DFT results

Crystal  Space group  Theory  Remark  Energy of mixing from Al and In in the Fm-3m structure [meV/atom]
AlIn  P4/mmm  DFT (PBE)  doubtful: the cell and its end members may not have kept one structure  175.4